{"compound": "AcGaO3", "space_group": "Cm", "method": "PBEsol", "volumetric mass density [g/cm³]": 7.46}